Within r²SCAN+rVV10, the anatase phase of TiO₂ (C2/c phase, (112) film, biaxial strain of -3%) (remark: not checked against measurements) is found to have a fraction of O character at the top of the valence band of 0.97 and a Ti contribution to the conduction band minimum of 0.97.

An O atom (bonded to 1 In and 3 Zn; 3.47 Å from the defect) at interstitial H (charge +1; as a hydroxyl; nearest metals Ga at 2.5 Å, In at 2.8 Å, In at 2.9 Å, In at 3.0 Å and In at 3.0 Å) in amorphous InGaZnO4 of low density (4.75 g/cm³) was studied in r2SCAN (remark: not checked against measurements; a learned potential made the glass; includes a lasting rearrangement of the glass; without the cell's charged background, about 0.2 eV higher per unit of positive charge; with the core hole its sign may differ), where its O 1s binding energy shift in the initial-state approximation, relative to the O mean in the pristine film equals 0.50 eV and its O 1s BE shift (initial state only, same atom, defective minus pristine) equals 0.30 eV.

Within PBE0-D3(BJ)//ωB97X-D3(BJ), the gas-phase dissociative electron attachment e⁻ + SiMeEt → SiEt + CH3⁻ (remark: not checked against measurements) is found to have a thermodynamic threshold (T = 0 K) of 3.14 eV.

the electron-induced cleavage of a free Si(SH)₄ molecule into neutral Si(SH)₃, the SH⁺ fragment ion and 2 outgoing electrons was studied in r²SCAN-D4//ωB97X-D3(BJ) (remark: not checked against measurements), where its thermodynamic threshold (T = 0 K) equals 13.87 eV.

Within ωB97X-D3(BJ), the gas-phase oxidative addition Co(CO)2(NO) + SiH2Cl2 → CoH(SiHCl2)(CO)2(NO) (remark: spin-contaminated; the bond is only partly broken in the product) is found to have a Hirshfeld charge at the Co center of the product of -0.04 e.

the C54 TiSi2(001) / 7.7 F atoms per nm² / bcc Mo(110) junction (listed from the bottom up, matched at 4:11 surface cells, strained by up to 2%, each crystal's close-packed rows turned from the last one's by 13°, with a the shortest axis and c the longest) was studied in RPBE (remark: the same calculation in r2SCAN missed its lab check; an idealized interface; the parted faces rebuild; a lower structure may exist), where its work of separation W_sep at the weakest plane equals 0.92 J/m².

Within r²SCAN+rVV10, a free-standing HfO₂ slab (parent phase: polar orthorhombic Pca21, orientation: (101), cation layers: 8) (ε_biaxial = +3%, 1 OH⁻(ads) on P+ and 1 H⁺(ads) on P− per cell of area 39 Å², polar axis ∥ [001]) (remark: not checked against measurements) is found to have an effective coordination number (ECoN) of cation layer 7 from the positive polar face of 6.4 and an effective coordination number (ECoN) of cation layer 8 from the positive polar face of 4.9.

gaseous NiCl2(cod) (cod: 1,5-cyclooctadiene) was studied in PBE0-D3(BJ) (remark: a ground state's spin is unsure), where its singlet–triplet energy difference E(S) − E(T) equals 51.2 kJ mol⁻¹.

gaseous WCp2H (name: bis(cyclopentadienyl)hydridotungsten) was studied in ωB97X-D3(BJ), where its distance from the W centre to the nearest ligand C atom equals 2.223 Å, its max. central atom-ligand distance d(W-C) equals 2.358 Å, its distance from the tungsten centre to a ligand hydrogen atom equals 1.710 Å, its angle subtended at W by the centres of the cyclopentadienyl rings equals 159 degrees and its Cp(centroid)–W–H equals 100 degrees.

Within HISS, one N atom replacing one O atom in amorphous In-Ga oxide (In:Ga atomic ratio 1:1) (O site, first shell in the undefected cell: 2 Ga at 1.98, 2.04 Å + 2 In at 2.16, 2.54 Å) (remark: a learned potential made the glass; not checked against measurements, and a related check on crystals missed; one site in one model) is found to have an incorporation energy of ½N₂ into the O vacancy (initial charge 0, final charge -1, Fermi energy at the CBM, negative if exothermic) of -1.45 eV and an incorporation energy of ½N₂ into the O vacancy (initial charge +2, final charge -1, Fermi energy at the CBM, negative if exothermic) of -2.03 eV.

An O atom (bonded to 1 Si at 1.67 Å and 2 In at 2.09 to 2.19 Å; 2.9 Å from the defect's centre; 1.2 Å into the amorphous InGaZnO4 from the interface) at an O vacancy with added F (charge +1; 1.3 Å into the amorphous InGaZnO4 from the interface) in a stack of bilayer of a-SiO₂ on top of a-InGaZnO₄ was studied in PBEsol ΔSCF on HSE06 geometries (remark: atoms' shifts narrowly missed their lab check; one small model of the interface; includes a wider rearrangement of the stack), where its O 1s BE shift (reference: mean peak position inside the amorphous InGaZnO₄, defect absent) equals 0.63 eV, its O 1s core-level shift in the initial-state approximation, relative to the average for atoms inside the amorphous InGaZnO₄ in the absence of the defect equals 0.03 eV and its O 1s binding energy shift arising from final-state effects, relative to the average line inside the amorphous InGaZnO₄ in the absence of the defect equals 0.60 eV.

One Ar atom in amorphous silicon oxyfluoride (SiOF) whose F atomic fraction is 7% (represented by Si₃₆F₈O₆₈) (at the migration bottleneck of one glass model, centred 2.44 Å from the nearest atom before gas insertion, tightest contact 2.76 Å from guest Ar to host F) was studied in transition-state theory on r²SCAN+rVV10 (remark: not checked against measurements; the glass is a bond-switching model; may hold only below about 10^5 Pa; uncertain by an order of magnitude or more; a real film may be far more permeable), where its decimal logarithm of the permeability P (mol m⁻¹ s⁻¹ Pa⁻¹) of that simulation cell in the dilute-gas limit at 25 °C equals -18.7.

the reaction Rh(acac)(CO)2* + O* → Rh(CO)2* + CH3C(O)2CHC(CH3)O* on Rh(111) (acac: acetylacetonate) was studied in optB88-vdW//rev-vdW-DF2 (remark: this method puts whole depositions too far uphill), where its reaction energy with each species adsorbed separately equals 1.21 eV.

Within HSE06+rVV10 on r²SCAN+rVV10 geometries, one Al atom on a free-standing 1H-MoSe₂ sheet with an O impurity on one Se site of the upper surface (adsorbed from above, 81-atom sheet supercell) is found to have an energy of the highest occupied state referenced to the atom-side vacuum level of -4.40 eV and an energy of the lowest unoccupied state referenced to the atom-side vacuum level of -3.91 eV.

Within RPBE, the C11b MoSi2(110) / 3 atomic planes of N-terminated rock-salt TiN(111) / C11b MoSi2(110) junction (listed from the bottom up, matched at 3:7:3 surface cells, strained by up to 0.8%, each crystal's close-packed rows turned from the last one's by 19° then 19°) (remark: the same calculation in r2SCAN missed its lab check; an idealized interface) is found to have an adhesion work between TiN and the top MoSi₂ of 2.23 J/m².

the gas-phase dissociative ionization e⁻ + SnMe(OH)2 → SnMe(OH)⁺ + OH + 2 e⁻ was studied in B2GP-PLYP-D3(BJ)//ωB97X-D3(BJ) (remark: not checked against measurements), where its thermodynamic threshold (T = 0 K) equals 10.57 eV.